DFT results

## GdRh2Si2 (I4/mmm)
BEEF-vdW results
spin moment of gadolinium: 7.01 μB